Computed values

compound & symmetry & system & theory & remark & result \\
\hline
Ba3V2O8 & R-3m & - & DFT-r2SCAN & - & harmonic mean of the directional hole effective masses 2.239 m0 \\
AlCo$_3$Ru$_3$ & R3m & [0001] axis strained uniaxially by -2.4% & DFT-PBEsol & not the ground state & mean density of states in a window of roughly ±0.2 eV centred on E$_F$ 1.238 states/eV per atom; near-E$_F$ spin polarization -16.62 %; largest atomic spin magnetic moment 1.528 μB; σ (uniaxial, tension positive) -10.78 GPa \\